Computed values

| Crystal | Symmetry | System | Method | Remark | Maximum zone-center phonon frequency (no LO-TO splitting) [1/cm] |
|---|---|---|---|---|---|
| lanthanum yttrium oxide (La3YO8) | Cm | on the lattice of YLu3O8 | r2SCAN | without LO-TO splitting | 1102 |